{"compound": "GaMe3 adsorbed on dried amorphous SiO2, with strained, exposed Si and 1.4 free OH per nm²", "system": "coverage 0.69 × 10¹⁴ cm⁻², molecular state", "method": "r²SCAN+rVV10", "remark": "this method missed its lab check; one small patch, and a learned potential made the glass; the surface is metastable, as it has a lower form; at best metastable, as a reacted form is lower in r2SCAN+rVV10", "adsorption energy, defined as E(adsorbate/surface) − E(surface) − E(free adsorbate) [eV]": -0.75}
{"compound": "tBuOH adsorbed on hydroxylated α-Al2O3(0001), with 15.3 bridging OH per nm²", "system": "coverage 0.73 per nm², intact", "method": "ωB97M-V//r²SCAN+rVV10", "remark": "not checked against measurements", "adsorption energy, defined as E(adsorbate/surface) − E(surface) − E(free adsorbate) [eV]": -0.84}
{"compound": "ZrCp(NMe2)3 adsorbed on Si(100)-(2×1), with one OH and one H on each dimer, and every OH on the same side of the row", "system": "coverage 0.85 × 10¹⁴ cm⁻², molecular state", "method": "RPBE-D3//r²SCAN+rVV10", "remark": "not checked against measurements; at best metastable, as a reacted form is lower in r2SCAN+rVV10", "adsorption energy, defined as E(adsorbate/surface) − E(surface) − E(free adsorbate) [eV]": -0.99}
{"compound": "Ru(C2H5)Cp(CO)2 adsorbed on Ru(0001) precovered with 7.5 H per nm²", "system": "1.59 nm² of surface per periodic cell", "method": "optB88-vdW//rev-vdW-DF2", "remark": "the same calculation in rev-vdW-DF2 missed its lab check on clean surfaces", "energy of adsorption (negative = exothermic) [eV]": -2.44, "weakening of adsorption relative to the clean surface (positive if weaker) [eV]": 0.20}
{"compound": "AlMe2Cl adsorbed on Ge(100)-(2×1), with one SH and one H on each dimer, and every SH on the same side of the row", "system": "coverage 0.78 × 10¹⁴ cm⁻², molecular state", "method": "ωB97M-V//r²SCAN+rVV10", "remark": "not checked against measurements; counts from the monomer, though the vapour can be largely dimers", "adsorption energy, defined as E(adsorbate/surface) − E(surface) − E(free adsorbate) [eV]": -0.98}
{"compound": "SiCl3OC(CH3)(CHC(CH3)(O)) adsorbed on Si-terminated NiSi2(111)", "method": "rev-vdW-DF2", "remark": "this method missed its lab check; a lower, chelated state may have been missed", "energy of adsorption (negative = exothermic) [eV]": -1.64, "ΔE_form against gas-phase CH4, H2O, SiH4, HCl and H2 [eV]": 0.87}
{"compound": "Mo(CO)6 adsorbed on Mo(110)-(2×1)-O with 0.5 ML O in threefold hollows", "system": "coverage 0.89 × 10¹⁴ cm⁻², molecular state", "method": "vdW-DF2", "remark": "not checked against measurements; at best metastable, as a reacted form is lower in r2SCAN+rVV10", "adsorption energy, defined as E(adsorbate/surface) − E(surface) − E(free adsorbate) [eV]": 0.26}
{"compound": "GeH4 adsorbed on chlorinated monoclinic HfO2(-111), with 2.3 terminal Cl and 6.9 bridging Cl per nm²", "system": "coverage 0.76 per nm², intact", "method": "RPBE-D3//r²SCAN+rVV10", "remark": "not checked against measurements", "adsorption energy, defined as E(adsorbate/surface) − E(surface) − E(free adsorbate) [eV]": -0.22}
{"compound": "atomic F adsorbed on hydroxylated bixbyite In2O3(111), with 3.4 bridging OH per nm²", "system": "coverage 0.56 per nm²", "method": "HSE06-D3//r²SCAN+rVV10", "remark": "not checked against measurements; the program warned about an electronic state; the gap nearly closes, so it's sensitive to the cell and method", "adsorption energy, defined as E(adsorbate/surface) − E(surface) − E(free adsorbate) [eV]": -1.56, "adsorption energy using one-half the total energy of free F2 as the zero [eV]": -0.79}